{"formula": "molybdenum", "sg": "Im-3m", "case": "Pt solute atom at the (110) surface, surface: vicinal (5 4 -1), unreconstructed, step direction: [1-11], terrace width: 11.5 Å, line density: 1 Pt per 8.1 Å of step, site: step foot, top layer, substituting Mo", "xc": "DFT-PBEsol", "height h above the ideal (unrelaxed) step edge [angstrom]": -1.94, "lateral offset from the unrelaxed step edge toward the lower terrace [angstrom]": 1.54, "nearest Pt–Mo separation [angstrom]": 2.64}